Simulation summary

1. Ti(SO4)2 (C2/m): r²SCAN+rVV10 volume 12.6 Å³/atom
2. CuPd₂As (Fm3̄m, #225): DFT-r2SCAN 4d orbital population per Pd atom (occupied states) 9.3, occupied Pd 4d band centre relative to EF -3.23 eV, 3d orbital population per Cu atom (occupied states) 9.8, occupied Cu 3d band centre relative to EF -2.52 eV, 4s orbital population per As atom (occupied states) 1.7, occupied As 4s band centre relative to EF -11.45 eV